DFT results

We ran PBEsol on the (11-20) surface plane of TiZnGa (P63/mmc) (8.4 Å slab) and found that its work function is 4.60 eV.
When the (100) surface of Ba3Pt7Ga2 (C2/m) (4.6 Å film) is calculated with SOGGA, the work function is 3.17 eV.
We ran OFR2 on a (100) film of Fe2Pd8Ag (about 13 Å thick (on the ordered crystal's own axes)) and found that its work function is 4.50 eV.
We ran MGGAC on the (110) surface plane of Nb2CrMn (Fm-3m) (10.8 Å slab) and found that its work function is 4.58 eV.